Calculated properties

Within LDA, a RbSrSb(100) slab (space group P4/nmm, tetragonal) (film thickness 8.4 Å) (remark: doubtful: it includes the strain energy of another functional's geometry) is found to have a surface energy γ of 0.43 J m⁻².

Within r²SCAN+rVV10, a RbNiInCl6(11-20) slab (space group P312, trigonal) (film thickness 6.3 Å) is found to have a magnetization M of 0.22 Bohr magnetons per atom.

Within PBEsol, TaMo2MnRu2 (space group I4/mmm, tetragonal) (remark: doubtful: the cell and its end members may not have kept one structure) is found to have a mixing energy relative to Ta3MnRu2 and Mo3MnRu2 in the P4/mmm structure of 47.62 meV/atom.

Within r2SCAN, a Mn2ZnO6(10-11) slab (space group P-31m, trigonal) (film thickness 11.9 Å) is found to have a magnetization M of 0.44 Bohr magnetons per atom.